Computed values

DFT-LDA run on In2GaAlN4 (Aem2) (remark: doubtful: it includes the strain energy of another functional's geometry) finished: formation enthalpy = -0.8 eV per atom
DFT (PBEsol) run on CoPdSe₂ (R-3m, no. 166) (remark: doubtful: it includes the strain energy of another functional's geometry) finished: formation enthalpy = -0.1 eV per atom